Simulation summary

Q: What does DFT-PBEsol give for CuAu7Ag2 [C2]?
A: The polycrystalline longitudinal sound velocity is 3.462 km/s, the speed of sound (shear waves, polycrystal) is 1.329 km/s and the Debye temperature (elastic) is 176.5 K.

Q: What does DFT-PBEsol give for KSrHgAs [F-43m]?
A: The formation energy from the elements is -0.6 eV atom⁻¹.